{"formula": "monoclinic HfO2", "sg": "P21/c", "case": "interstitial O, net spin 0 μB at charge +2 and 1 μB at charge +1", "xc": "HSE06", "ΔQ (+2/+1) [amu^½ Å]": 4.87, "max. atomic displacement, +2/+1 [Å]": 0.52}
{"formula": "clean platinum (111) surface", "case": "reaction Ru(tmm)(CO)3 → Ru(tmm)(CO)2* + CO* (Ru(tmm)(CO)3 = tricarbonyl(trimethylenemethane)ruthenium), lateral cell area 1.07 nm², under 10 Pa of gas", "xc": "transition-state theory on optB88-vdW//r2SCAN+rVV10", "remark": "r2SCAN+rVV10 missed its lab check on sticking probabilities; its electronic state is in doubt; the adsorbed molecule has a nearly broken bond; the product can fall back, so it assumes a further step that takes 1 s", "log10 of the net rate per site in s⁻¹ at 150 °C, ignoring competing reactions": 0.4, "log10 of the net rate per site in s⁻¹ at 250 °C, ignoring competing reactions": 0.7, "log10 of the net rate per site in s⁻¹ at 350 °C, ignoring competing reactions": 0.9, "log10 of the net rate per site in s⁻¹ at 450 °C, ignoring competing reactions": 1.0}
{"formula": "polycrystalline bcc Mo interconnect line with a 1 nm nonconducting liner", "case": "aspect ratio of 2, T = 295 K, totally diffuse walls, grain length matching line width", "xc": "r2SCAN + a Boltzmann-Landauer line model", "remark": "not checked against measurements; some of the line model's inputs missed their lab checks; the comparison may favor copper; the grain boundaries' resistance may not be converged", "resistance normalised to a Cu line with a 1 nm liner, 10 nm wide trench": 2.33, "resistance normalised to a Cu line with a 1 nm liner, 20 nm wide trench": 2.45, "resistance normalised to a Cu line with a 1 nm liner, 50 nm wide trench": 2.71}
{"formula": "the gas-phase reaction WF4(OH)2 → WF3(OH)2 + F", "xc": "a collision-limit estimate on CCSD(T)//PBE0-D3(BJ)", "remark": "not checked against measurements", "log10 of an upper bound on the high-pressure rate constant in s⁻¹ at 200 °C": -32.9, "log10 of an upper bound on the high-pressure rate constant in s⁻¹ at 300 °C": -24.2, "log10 of an upper bound on the high-pressure rate constant in s⁻¹ at 400 °C": -18.1}